Simulation summary

Q: What does PBEsol on HSE06 geometries give for a complex of a Zn-on-Ga antisite defect and a Zn-on-Ga antisite defect (ZnGa–ZnGa) in InGaZnO<sub>4</sub> [P2/m] (Ga and Zn ordered in rows, charge 0, spin 1, about C2h symmetry, nucleus: In with 6 O at 2.15 to 2.21 Å, 4.62 Å from the atom with the most spin, mean of 4 alike) (remark: a mean over unlike nuclei or directions; not a gapped ground state in this method; the isotropic part lacks core polarization)?
A: The ¹¹⁵In isotropic hyperfine constant is -9.96 MHz and the anisotropic ¹¹⁵In hyperfine interaction constant b (A∥ = a + 2b) is 0.22 MHz.

Task: estimate the transition-state theory on rev-vdW-DF2//r2SCAN+rVV10 result for the reaction [C4H7O2]* + Hf(NMe2)4 → NMe2* + [C4H7O2]Hf(NMe2)3 (Hf(NMe2)4 = tetrakis(dimethylamido)hafnium) at a full inhibitor layer of butanoic acid (bound by nPrCOOH + OH* → C4H7O2* + H2O; 3.4 per nm²) on a-SiO<sub>2</sub> with a surface OH coverage of 4.1 per nm² (cell footprint 1.45 nm², gas pressure set to 10 Pa) (remark: not checked against measurements; an unconfirmed saddle; one patch of a glass that a learned potential made; the separated products may be too high; the slab has a lower form; with estimated vibrations).
Answer: log10 of the net rate per site in s⁻¹ at 150 °C, ignoring competing reactions -16.4, log10 of the net rate per site in s⁻¹ at 250 °C, ignoring competing reactions -14.3 and log10 of the net rate per site in s⁻¹ at 350 °C, ignoring competing reactions -12.8